formula & case & method & remark & result \\
\hline
the reaction cyclo[CH2CH2CH2CH2CH2CH]* → cyclo[CH2CH2CH2CH2CHCH]* + H* on Si-terminated hexagonal MoSi2(10-11) & - & r²SCAN+rVV10//rev-vdW-DF2 & the same calculation in rev-vdW-DF2 missed its lab check & activation barrier relative to the adsorbed reactant 1.48 eV \\
*MoF2 → *MoF + *F on Mo(110) predosed with carbon to 10.7 atoms nm⁻² & surface cell area 1.12 nm² & optB88-vdW//rev-vdW-DF2 & the same calculation in rev-vdW-DF2 missed its lab check on clean surfaces' barriers; the surface itself rearranges; the layer rearranges into a higher form than its reference, and a lower one may exist; the layer has a lower arrangement that the search missed; may include a further rebuilding of the surface; the saddle is mainly another motion than the bond's breaking & activation barrier relative to the adsorbed reactant 0.54 eV \\
splitting of adsorbed Ta(NH)I into adsorbed TaNI and one hydrogen adatom on the nitrogen-terminated (10-11) plane of epsilon-phase TaN & - & r²SCAN+rVV10//rev-vdW-DF2 & the same calculation in rev-vdW-DF2 missed its lab check & activation barrier relative to the adsorbed reactant 0.87 eV \\
the reaction CpH* → (Cp)* + H* on Co/Si-terminated CoSi(100) & - & r²SCAN+rVV10//rev-vdW-DF2 & the same calculation in rev-vdW-DF2 missed its lab check; the slab's lower magnetic state isn't used & activation barrier relative to the adsorbed reactant 0.65 eV; saddle-point energy with respect to the gaseous reactant -1.11 eV \\
the reaction CH3NH* → CH3N* + H* on Ni/Si-terminated NiSi(111) & - & RPBE//rev-vdW-DF2 & - & activation barrier relative to the adsorbed reactant 0.95 eV \\
HCOOH* → HCO* + OH* on CO/Ru(0001) (CO precoverage = 9.8 nm⁻²) & surface cell area 1.02 nm² & rev-vdW-DF2 & this method missed its lab check on clean surfaces' barriers; the barrier may be too high, as the path starts above the reactants' lowest state & activation barrier relative to the adsorbed reactant 1.08 eV; reverse barrier referenced to the products adsorbed separately 1.08 eV; transition-state destabilization relative to the clean surface, both energies referenced to the gas (positive = less stable) 0.46 eV \\
CH3C(O)CHC(CH2)O(a) → CH3C(O)CHCCH2(a) + O(a) on Al3Sc(111)-Al/Sc & - & optB88-vdW//rev-vdW-DF2 & the same calculation in rev-vdW-DF2 missed its lab check & activation barrier relative to the adsorbed reactant 0.41 eV \\
the reaction AlH2(CH3)* → AlH(CH3)* + H* on Al/Ir-terminated IrAl(110) & - & RPBE//rev-vdW-DF2 & a bond is so stretched that an adsorbate may be little more than its pieces & activation barrier relative to the adsorbed reactant 0.13 eV \\
SiFI3* → SiI3* + F* step on the Ni-terminated δ-Ni2Si(100) slab (axes b < a < c) & - & RPBE//rev-vdW-DF2 & only an estimate, as no saddle converged; further bonds break past the saddle & activation barrier relative to the adsorbed reactant 0.65 eV; saddle-point energy with respect to the gaseous reactant 0.18 eV \\
the reaction cyclo[C(CHCH2)CHCHCHCH]* → cyclo[C(CHCH2)CCHCHCH]* + H* on Si-terminated IrSi(011) (axes b < a < c) & - & optB88-vdW//rev-vdW-DF2 & the same calculation in rev-vdW-DF2 missed its lab check & activation barrier relative to the adsorbed reactant 1.14 eV \\
CH3N(C)CH3(a) → N(CH3)2(a) + C(a), RhAl(110), Al/Rh termination & - & r²SCAN+rVV10//rev-vdW-DF2 & the same calculation in rev-vdW-DF2 missed its lab check & activation barrier relative to the adsorbed reactant 1.97 eV \\
CH3NCCH2(ads) → CH3NC(ads) + CH2(ads) on RhSi(011) with Si termination, MnP structure type, axes b < a < c & - & optB88-vdW//rev-vdW-DF2 & the same calculation in rev-vdW-DF2 missed its lab check & activation barrier relative to the adsorbed reactant 1.27 eV; saddle-point energy with respect to the gaseous reactant -0.91 eV \\